DFT results

Task: estimate the DFT (r2SCAN) result for a Zn atom (bonded to 4 O; 3.62 Å from the defect) at an O vacancy holding two H (charge +2; as one H on metal and a hydroxyl; the missing O was bonded to 2 In and 1 Zn; nearest metals Zn at 1.9 Å, In at 2.0 Å, In at 2.0 Å, In at 3.2 Å and Zn at 3.9 Å) in amorphous In-Zn oxide (In:Zn = 1:2) (remark: not checked against measurements; a learned potential made the glass; without the cell's charged background, about 0.2 eV higher per unit of positive charge; with the core hole its sign may differ).
Answer: initial-state Zn 1s binding-energy shift (relative to its element's mean in the defect-free film) 0.03 eV and initial-state Zn 1s binding-energy shift (relative to the same atom without the defect) -0.06 eV